Computed values

BaBeH₄ [P4₂/nmc]
functional: HSE
calculated smallest valence-to-conduction band separation at the same k-point: 4.17 eV
bandgap calculated with spin–orbit coupling (SOC): 4.10 eV

ScHf2Ti3N6 [C2/m]
functional: r²SCAN
worst-axis resistivity scaling figure of merit ρ0 × λ: 11.0 ×10⁻¹⁶ Ω m²

Ca₅Al₂P₆ [Pbam]
functional: r²SCAN
Vzz at the Al nucleus: 2.48 ×10²¹ V/m²
electric field gradient asymmetry η at the aluminum nucleus: 0.10
unsigned quadrupole coupling constant (QCC) of Al: 8.80 MHz
max. NQR freq. (Al): 2.63 MHz

BaCuSF [P4/nmm]
functional: r²SCAN
unsigned quadrupole coupling constant (QCC) of Cu: 8.35 MHz
max. NQR freq. (Cu): 4.18 MHz
Vzz at the S nucleus: -1.10 ×10²¹ V/m²
electric field gradient asymmetry η at the sulfur nucleus: 0.00
unsigned quadrupole coupling constant (QCC) of S: 1.85 MHz
max. NQR freq. (S): 0.926 MHz

Y2FeSi4 [Amm2]
functional: r²SCAN
minimum iron–silicon bond distance d_min: 2.22 Å
Si–Si nearest-neighbor distance: 2.46 Å
minimum yttrium–silicon bond distance d_min: 2.94 Å

Sr₂AgF₈ [Immm]
functional: r2SCAN shifted to the HSE06 gap
index of refraction for a-polarized light (589 nm): 1.65
refractive index nb at 589 nm: 2.16
n (E ∥ c, λ = 589 nm): 2.11

Ca₂LaBiO₆ [P2₁/c]
functional: r²SCAN
calculated minimum direct band gap with spin-orbit coupling: 2.94 eV

HfCuZn₂ [Cmcm]
functional: r²SCAN
minimum copper–zinc bond distance d_min: 2.42 Å
minimum hafnium–copper bond distance d_min: 2.82 Å

lithium hydrosulfide (LiSH) [Pmc2₁]
functional: r²SCAN
mean Bader basin volume V_Bader of Li: 3.8 Å3
mean Bader basin volume V_Bader of H: 7.0 Å3
mean Bader basin volume V_Bader of S: 36.3 Å3

FeHf(SO₄)₃ [Cc]
functional: r2SCAN+U
electron occupation of the 2p subshell per oxygen atom: 4.8
mean energy of the filled oxygen 2p states measured from the valence band edge: -5.13 eV

PtVO₄ [I4₁md]
functional: r²SCAN
asymptotic Curie temperature: -1.9 K

BiZrO₄ [Cmmm]
functional: r²SCAN
ε2^inter(0.5 eV): 0.00
ε2^inter(0.75 eV): 0.00
ε2^inter(1 eV): 0.00
ε2^inter(1.25 eV): 0.00
ε2^inter(1.5 eV): 0.00
ε2^inter(2 eV): 0.02

CuMn₄AlSe₈ [F4̄3m]
functional: r²SCAN
stiffness coefficient c11: 87.0 GPa
stiffness coefficient c12: 62.9 GPa
stiffness coefficient c44: 34.1 GPa

SrIn₂Se₄ [Fddd]
functional: HSE
calculated Eg: 2.55 eV

RbAu5 [P6/mmm]
functional: r²SCAN
stiffness coefficient c11: 102 GPa
stiffness coefficient c12: 57.7 GPa
stiffness coefficient c13: 85.6 GPa
stiffness coefficient c33: 175 GPa
stiffness coefficient c44: 35.0 GPa

MgTiIrIn [P4mm]
functional: r²SCAN
worst-axis resistivity scaling figure of merit ρ0 × λ: 100 ×10⁻¹⁶ Ω m²

ZnInCrSe₄ [Imma]
functional: r²SCAN
largest spin magnetic moment in an atom-centered sphere: 2.94 μB
energy of the lowest competing magnetic order relative to the lowest altermagnetic order: -31 meV per magnetic atom

NaBaTbCl₆ [P3̄1c]
functional: r2SCAN+rVV10
mh* (ab plane): 15 m₀
hole effective mass along c: 3.5 m₀

LiNb₇O₁₂ [P2₁/c]
functional: r²SCAN
energy above the ground-state hull: 63 meV per atom
atomisation energy per atom: 6.62 eV per atom
crystallographic density Dx: 5.58 g/cc

Sc₄FeGe₈ [Pmm2]
functional: r²SCAN
minimum iron–germanium bond distance d_min: 2.30 Å
Ge–Ge nearest-neighbor distance: 2.53 Å
minimum scandium–germanium bond distance d_min: 2.82 Å

Gd₃Mg₃HgIn₂ [P6̄2m]
functional: r²SCAN
mean Bader basin volume V_Bader of Gd: 21.8 Å3
mean Bader basin volume V_Bader of Mg: 8.9 Å3
mean Bader basin volume V_Bader of Hg: 48.7 Å3
mean Bader basin volume V_Bader of In: 44.2 Å3

LaPtGa2Ge [I4mm]
functional: r²SCAN
electron occupation of the 5d subshell per lanthanum atom: 2.1
mean energy of the filled lanthanum 5d states measured from the Fermi level: -2.72 eV
electron occupation of the 4f subshell per lanthanum atom: 0.2
mean energy of the filled lanthanum 4f states measured from the Fermi level: -1.74 eV
electron occupation of the 5d subshell per platinum atom: 8.9
mean energy of the filled platinum 5d states measured from the Fermi level: -3.95 eV

La₃Te₂S [C2/m]
functional: r2SCAN+rVV10
enthalpy of formation: -2.03 eV per atom

Rb₂NiVS₄ [Fddd]
functional: HSE
calculated Eg: 1.90 eV

Mg₆Ag₅Au [Cmmm]
functional: r²SCAN
plasma frequency: 7.70 eV
rms electron group velocity at EF: 12.3 ×10⁵ m/s
resistivity–mean free path product (ρλ): 10.5 ×10⁻¹⁶ Ω m²
ωp,min: 7.61 eV
Drude plasma energy (maximum over directions): 7.89 eV
best-axis ρλ: 10.1 ×10⁻¹⁶ Ω m²

K₃PuO₄(OH)₂·2H₂O [P2₁/c]
functional: r²SCAN
density-of-states mass of conduction electrons: 9.1 m₀
Nc at room temperature: 6.9e+20 per cm³
energy separation to the next conduction band of the same spin: 0.00 eV
opposite-spin CB edge relative to the overall CB minimum: 0.07 eV
mh*: 4.3 m₀
valence-band density-of-states effective mass: 2.6 m₀

MoPt₆Ag [P4/mmm]
functional: r²SCAN
mean Bader basin volume V_Bader of Mo: 12.0 Å3
mean Bader basin volume V_Bader of Pt: 16.3 Å3
mean Bader basin volume V_Bader of Ag: 13.7 Å3

Ti₃P₂S₈ [P3̄m1]
functional: r2SCAN+rVV10
net magnetic moment μ: 0.15 μB per atom

Fe₃NiRh₁₂ [P4/mmm]
functional: r²SCAN
atomic volume: 13.4 Å3/atom

Cs₁₀Po₄Se [I4/m]
functional: r2SCAN+rVV10
energy above the ground-state hull: 29 meV per atom
atomisation energy per atom: 2.49 eV per atom
crystallographic density Dx: 4.24 g/cc
formation energy E_f calculated with spin–orbit coupling (SOC): -1.096 eV per atom

GaSiAsS [P3m1]
functional: r2SCAN+rVV10
mh* (ab plane): 1.9 m₀
hole effective mass along c: 0.17 m₀

Mg₉Ag₁₁In₄ [Cmmm]
functional: r²SCAN
atomic volume: 19.1 Å3/atom